DFT results

hexagonal RbZnP (rubidium zinc phosphide) in P-6m2 by MACE-MPA-0+D3(BJ) (machine-learned potential) -> stiffness matrix element C44 16.38 GPa, Hill-averaged Poisson ratio 0.243, longitudinal sound speed in the polycrystalline material 4.288 km/s, aggregate shear-wave velocity VS 2.500 km/s, Debye temperature ΘD from the average sound velocity 278.5 K